Computed values

compound	space group	theory	net spin moment [μB per atom]
La7BiO12	R-3	r²SCAN+rVV10	0.00